r2SCAN + T-matrix and Boltzmann transport gives a Ba substitutional on C in β-SiC (charge +4, no free-carrier scattering, 1e20 defects/cm³) (remark: this method missed its lab check on dopants that give free carriers; the defect's scattering is probably a little low) a lattice thermal conductivity at 300 K with defect scattering from force-constant changes only of 212 W/m·K.